Co2Ti3O8 [C2/m]; r2SCAN; ΔHf: -2.62 eV per atom
orthorhombic PbGe₂SeTe₂ [Immm]; LDA (remark: doubtful: it includes the strain energy of another functional's geometry); ΔHf: -0.18 eV per atom
cubic RhCoNb₆ [Pm-3]; PET-OMat-S (machine-learned potential); ΔHf: -0.16 eV per atom
hexagonal Zn₆La₂Ca [P6/mmm]; r2SCAN; ΔHf: -0.35 eV per atom
orthorhombic Mg₂KF₅ [Immm]; PET-MAD-S 1.6 (machine-learned potential); ΔHf: -3.57 eV per atom
tetragonal GaAlAgLiS₄ [I-4]; PET-OMat-S (machine-learned potential); ΔHf: -0.91 eV per atom
tetragonal Cu₄Co [P4₂/m]; PBEsol; ΔHf: 0.11 eV per atom
orthorhombic Pd₅P [Cmme]; PBEsol; ΔHf: -0.16 eV per atom
trigonal V₂Al₂BaO₈ [P-3]; r2SCAN; ΔHf: -2.97 eV per atom
cubic PdTa [Pm-3m]; HSE06; ΔHf: -0.03 eV per atom
trigonal Ni₄Co₅Al [P3m1]; r2SCAN; ΔHf: -0.03 eV per atom
monoclinic Bi₃Cu₃Te₅Se [Cm]; PET-OMAD-S (machine-learned potential); ΔHf: -0.07 eV per atom
cubic GaIn₃Co₈Fe₄ [Pm-3m]; r2SCAN; ΔHf: -0.05 eV per atom
rhombohedral SbS₂H [R3m]; rVV10; ΔHf: 0.35 eV per atom
orthorhombic PtNiRuTa [Pmmm]; PBEsol; ΔHf: -0.48 eV per atom
monoclinic V₂PtCoSi₄ [Pm]; PBEsol; ΔHf: -0.47 eV per atom
SnS [Imm2]; LDA (remark: doubtful: it includes the strain energy of another functional's geometry); ΔHf: -0.60 eV per atom; vs experiment: SnS (Pnma): formation enthalpy -24 kcal/mol (298 K)
monoclinic Bi₂Cu₄InNi₅ [Cm]; PBEsol; ΔHf: 0.10 eV per atom
monoclinic GaIn₃NSb₃ [Pm]; PBEsol; ΔHf: 0.06 eV per atom
tetragonal GaAlAg₂Te₄ [I-4]; PBEsol+D3 (remark: doubtful: it includes the strain energy of another functional's geometry); ΔHf: -0.18 eV per atom
rhombohedral CdNa₄As₂ [R-3m]; HSE06; ΔHf: -0.46 eV per atom
orthorhombic Y₂Ba₂S₅ [Ima2]; PET-OMAD-S (machine-learned potential); ΔHf: -2.07 eV per atom
HfNb3Mo2Ge4 [Amm2]; r2SCAN+rVV10 (remark: doubtful: it includes the strain energy of another functional's geometry); ΔHf: -0.41 eV per atom
ZrAuSb [Pnma]; PET-MAD-S 1.6 (machine-learned potential); ΔHf: -0.47 eV per atom